Sc4PtCu2Ag (space group R-3m); r²SCAN; wavelength (dip in reflectance) 460 nm; reflectance (dip in reflectance) 27 %
Al3CaLiN4 (space group I41/a); r²SCAN; nearest neighbours (Al–N) 1.84 Å; nearest neighbours (Li–N) 1.97 Å; nearest neighbours (Ca–N) 2.53 Å
Y2Pt4SnSi3 (space group P-4m2); r²SCAN; unscreened plasma energy of free electrons 5.07 eV; least unscreened plasma energy over polarisations 4.81 eV; lowest plasmon 17.28 eV; sunlight absorbed by an opaque piece 45 %; daylight through a 10 nm film 32 %; width of hyperbolic range 0.00 eV
TaBi3O7 (space group P-1); r²SCAN; electron mass (at 14° from [101]) 0.96 m_e; electron mass (at 22° from [01−1]) 1.9 m_e; electron mass (at 10° from [1−1−1]) 2.3 m_e
AlAu3Pd4 (space group I4/mmm); r²SCAN; shear modulus 43.6 GPa; Young's modulus 120 GPa; Poisson ratio 0.38; density 13.8 g/cm³; hydrostatic bulk modulus 169 GPa; universal anisotropy index 2.2
Ta2TiSe2S4 (space group P3m1); r2SCAN+rVV10; formation energy -1.2 eV/atom
Al6Sc2Y (space group P6/mmm); r²SCAN; states at the Fermi level per eV per atom of its element (Y 4d) 0.55; states at the Fermi level per eV per atom of its element (Sc 3d) 0.64; states at the Fermi level per eV per atom of its element (Al 3p) 0.18
Sc6P2Te3S (space group C2/m); r²SCAN; states at the Fermi level per eV per atom of its element (Sc 3d) 0.82; states at the Fermi level per eV per atom of its element (P 3p) 0.057; states at the Fermi level per eV per atom of its element (Te 5s) 0.006; states at the Fermi level per eV per atom of its element (Te 5p) 0.087; states at the Fermi level per eV per atom of its element (S 3p) 0.034
Sc8PSe3S4 (space group R-3m); r²SCAN; volume 19 Å³/atom
AlMo6Ti2 (space group C2/m); r²SCAN; mean Bader basin volume (Ti) 10.3 Å³; mean Bader basin volume (Mo) 18.1 Å³; mean Bader basin volume (Al) 11.6 Å³
Bi2SnBa (space group Cmcm); r2SCAN+rVV10; formation energy -0.5 eV/atom
SnCuMg14 (space group P-6m2); r²SCAN; volume 22 Å³/atom
MgNiMoO9P2 (space group Pnma); HSE06; sizes of the largest moments within atomic spheres (Ni) 1.72 μB; sizes of the largest moments within atomic spheres (Mo) 0.99 μB
La6GeS5 (space group C2/m); r2SCAN+rVV10; interband ε2 (0.5 eV) 13; interband ε2 (0.75 eV) 3.6; interband ε2 (1 eV) 1.9; interband ε2 (1.25 eV) 1.4; interband ε2 (1.5 eV) 2.0; interband ε2 (2 eV) 5.4
Mn2O3Br (space group Pnma); HSE06; calculated band gap 1.6 eV
AgPtSbS3 (space group P212121), 121Sb Mössbauer spectrum; r²SCAN; isomer shift against InSb (Sb) -5.08 mm/s; quadrupole coupling (Sb) 12.11 mm/s; field gradient Vzz (Sb) -27.6 ×10²¹ V/m²; field gradient's asymmetry (Sb) 0.52